Simulation summary

At the DFT-PBEsol level, tetragonal LaCu2BiO2S2 (space group No. 99) (on the lattice of LaCu2BiO2Se2) shows a mean nearest-neighbour distance of 2.356 Å and an avg. NN distance at the S site (4 neighbors) of 2.411 Å.
According to DFT-r2SCAN, monoclinic Ba3SrCaO5 (space group No. 8) (remark: doubtful: two programs disagree under PBEsol) has a mean nearest-neighbour distance of 2.527 Å.
At the DFT-PBEsol level, rhombohedral Ga4P3As (space group No. 166) (on the lattice of In4P3As) shows a mean nearest-neighbour distance of 2.645 Å and an avg. NN distance at the Ga site (6 neighbors) of 2.763 Å.
At the DFT-HSE06 level, tetragonal KNaLi2Se2 (space group No. 99) (on the lattice of KNaLi2S2) shows a mean nearest-neighbour distance of 2.700 Å and an avg. NN distance at the Se site (4 neighbors) of 2.524 Å.